Computed values

According to rev-vdW-DF2, H₂* → 2 H* on CO-precovered Mo(110) (12.5 CO/nm²) (surface cell area 1.12 nm²) (remark: not checked against measurements) has a ΔE of reaction with adsorbates at infinite separation of -0.27 eV.